crystal	symmetry	system	method	remark	result
wurtzite GaN	-	F<sub>i</sub>–Fe<sub>Ga</sub> center, charge -1, spin 5/2, about Cs symmetry, nucleus: N with 3 Ga at 1.90 to 1.99 Å and 1 Fe at 2.04 Å, 2.04 Å from the atom with the most spin, mean of 2 alike	DD-PBE0 on HSE06 geometries	-	isotropic part of the nitrogen-14 hyperfine tensor 5.72 MHz; nitrogen-14 anisotropic hyperfine parameter (A∥ − a)/2 1.39 MHz; quadrupolar coupling constant C<sub>Q</sub> for nitrogen-14 -0.96 MHz; net unpaired spin inside the atomic Voronoi polyhedron 0.166 electrons
2H-AlN	-	Vac<sub>Al</sub>–Ge<sub>Al</sub> center, charge -1, spin 1/2, about Cs symmetry, nucleus: N with 3 Al at 1.87 Å, with the most spin	PBEsol on HSE06 geometries	-	isotropic part of the nitrogen-14 hyperfine tensor 18.3 MHz; nitrogen-14 anisotropic hyperfine parameter (A∥ − a)/2 26.6 MHz; quadrupolar coupling constant C<sub>Q</sub> for nitrogen-14 3.61 MHz; net unpaired spin inside the atomic Voronoi polyhedron 0.582 electrons
h-BN	P6<sub>3</sub>/mmc	Vac<sub>N</sub>–Al<sub>B</sub> center, at the measured lattice, charge 0, spin 1/2, about C2 symmetry, nucleus: N with 3 B at 1.43 to 1.46 Å, 1.43 Å from the atom with the most spin, mean of 2 alike	HSE06	-	isotropic part of the nitrogen-14 hyperfine tensor 1.95 MHz; nitrogen-14 anisotropic hyperfine parameter (A∥ − a)/2 0.84 MHz; quadrupolar coupling constant C<sub>Q</sub> for nitrogen-14 -0.41 MHz; nuclear quadrupole coupling asymmetry η 0.38; net unpaired spin inside the atomic Voronoi polyhedron 0.004 electrons; N<sub>p</sub>↑ − N<sub>p</sub>↓ in the atom's PAW sphere 0.001 electrons
β-Si<sub>3</sub>N<sub>4</sub>	-	Rh<sub>i</sub>, charge -2, spin 1/2, about C3h symmetry, nucleus: N with 3 Si at 1.71 to 1.77 Å, 2.96 Å from the atom with the most spin, mean of 6 alike	HSE06	this charge is never the stable one	isotropic part of the nitrogen-14 hyperfine tensor 11.9 MHz; nitrogen-14 anisotropic hyperfine parameter (A∥ − a)/2 1.50 MHz; quadrupolar coupling constant C<sub>Q</sub> for nitrogen-14 -2.22 MHz; nuclear quadrupole coupling asymmetry η 0.05; net unpaired spin inside the atomic Voronoi polyhedron 0.039 electrons; atomic s spin population ρ<sub>s</sub> (PAW sphere) 0.004 electrons
sinoite (Si<sub>2</sub>N<sub>2</sub>O)	-	N<sub>O</sub>–Al<sub>Si</sub> center, charge 0, spin 1, about C1 symmetry, nucleus: N with 3 Si at 1.70 to 1.73 Å, 2.71 Å from the atom with the most spin	DD-PBE0 on HSE06 geometries	-	isotropic part of the nitrogen-14 hyperfine tensor 3.41 MHz; nitrogen-14 anisotropic hyperfine parameter (A∥ − a)/2 1.52 MHz; quadrupolar coupling constant C<sub>Q</sub> for nitrogen-14 -1.98 MHz; net unpaired spin inside the atomic Voronoi polyhedron 0.051 electrons
cubic Y<sub>2</sub>O<sub>3</sub>	-	N<sub>O</sub>–Ge<sub>Y</sub> center, charge -1, spin 1/2, on the Y site with 6 O at a mean 2.28 Å, about C1 symmetry, nucleus: N with 1 Ge at 1.82 Å and 3 Y at 2.30 to 2.41 Å, part of the defect, 1.82 Å from the atom with the most spin	DD-PBE0 on HSE06 geometries	this charge is never the stable one	isotropic part of the nitrogen-14 hyperfine tensor 24.5 MHz; nitrogen-14 anisotropic hyperfine parameter (A∥ − a)/2 8.37 MHz; quadrupolar coupling constant C<sub>Q</sub> for nitrogen-14 2.22 MHz; net unpaired spin inside the atomic Voronoi polyhedron 0.160 electrons
rutile SnO<sub>2</sub>	P4<sub>2</sub>/mnm	N<sub>O</sub>–N<sub>O</sub> center, charge -1, spin 1/2, about Cs symmetry, nucleus: N with 3 Sn at 2.01 to 2.02 Å, part of the defect, 3.32 Å from the atom with the most spin	DD-PBE0 on HSE06 geometries	-	isotropic part of the nitrogen-14 hyperfine tensor 3.19 MHz; nitrogen-14 anisotropic hyperfine parameter (A∥ − a)/2 2.59 MHz; quadrupolar coupling constant C<sub>Q</sub> for nitrogen-14 -3.37 MHz; net unpaired spin inside the atomic Voronoi polyhedron 0.047 electrons